Computed values

Al₄Ga₂O₉ in P3̄c1, no. 165 / r2SCAN / electronic permittivity by r2SCAN: 3.35
GaAlAsP in R3m / r2SCAN / electronic permittivity by r2SCAN: 8.96
AlCdAsSe in R3m, no. 160 / r2SCAN / electronic permittivity by r2SCAN: 7.46
wolframite-type zinc tungstate / r2SCAN / electronic permittivity by r2SCAN: 4.90
TaSr₂Na₃O₆ in Fddd, no. 70 / r2SCAN / electronic permittivity by r2SCAN: 3.30
Ta₂MgN₄ in Cmcm, no. 63 / r2SCAN / electronic permittivity by r2SCAN: 10.24
2H-TaLiS₂ / r2SCAN / electronic permittivity by r2SCAN: 10.86
Cd₂MgSe₃ in Imm2, no. 44 / r2SCAN / electronic permittivity by r2SCAN: 5.53
ordered MgSe₀.₅S₀.₅ in P4̄m2, no. 115 / r2SCAN / electronic permittivity by r2SCAN: 4.01
kesterite ZnCu₂SiTe₄ / r2SCAN / electronic permittivity by r2SCAN: 11.00
SnIn₄O₈ in C2/m, no. 12 / r2SCAN / electronic permittivity by r2SCAN: 4.04
Cd5TeSe4 in P3m1 / r2SCAN / electronic permittivity by r2SCAN: 6.67
Sr2ZnMoO6 in I4/m / r2SCAN / electronic permittivity by r2SCAN: 4.83
ordered Ga₀.₈₇₅Al₀.₁₂₅As in F4̄3m, no. 216 / r2SCAN / electronic permittivity by r2SCAN: 11.12
HgSr₂Se₃ in Cc, no. 9 / r2SCAN / electronic permittivity by r2SCAN: 6.74
SrSb2O4 in C2/m / r2SCAN / electronic permittivity by r2SCAN: 4.04
AlBaBO₄ in Cm, no. 8 / r2SCAN / electronic permittivity by r2SCAN: 2.85
Sr6HfO8 in Fm-3m / r2SCAN / electronic permittivity by r2SCAN: 3.36
BiY₃O₇ in Cmcm, no. 63 / r2SCAN / electronic permittivity by r2SCAN: 4.40
LiAgAl2Se4 in I-4 / r2SCAN / electronic permittivity by r2SCAN: 5.29
KTl(CN)₄ (potassium tetracyanothallate(III)) in I4₁/a, no. 88 / r2SCAN / electronic permittivity by r2SCAN: 2.32
Nb₃K₂F₉ in P1̄, no. 2 / r2SCAN / electronic permittivity by r2SCAN: 2.66
RhAsSe in P2₁3, no. 198 / r2SCAN / electronic permittivity by r2SCAN: 18.54
SnCdAg₂SeS₃ in Cm, no. 8 / r2SCAN / electronic permittivity by r2SCAN: 7.41
ordered ZnSn₀.₅Ge₀.₅N₂ in Pmn2₁, no. 31 / r2SCAN / electronic permittivity by r2SCAN: 6.29
Y₂CaS₄ in Pnma, no. 62 / r2SCAN / electronic permittivity by r2SCAN: 5.54
GaAcO₃ in Pm3̄m, no. 221 / r2SCAN / electronic permittivity by r2SCAN: 4.49
phenacite-type germanium nitride / r2SCAN / electronic permittivity by r2SCAN: 4.77
Mo₃S₇Cl₄ in P2₁/c, no. 14 / r2SCAN / electronic permittivity by r2SCAN: 4.97
BiGeTe₃ in P3̄1m, no. 162 / r2SCAN / electronic permittivity by r2SCAN: 14.15
PbSrO₂ in P2₁/m, no. 11 / r2SCAN / electronic permittivity by r2SCAN: 4.57
ordered Mg₀.₇₅Zn₀.₂₅Te in Pmm2, no. 25 / r2SCAN / electronic permittivity by r2SCAN: 5.56